r2SCAN+rVV10 predicts that Mn₂Co₃Al in No. 65 (biaxial ε∥ = +2.25%, (100) plane) has a DOS near EF (about ±0.2 eV) of 0.480 states/eV per atom, a degree of spin polarisation around EF of 42.97 %, a largest on-site spin moment of 3.055 μ_B, an energy relative to the unstrained structure of 15.00 meV per atom and an average in-plane stress (tensile positive) of 8.821 GPa.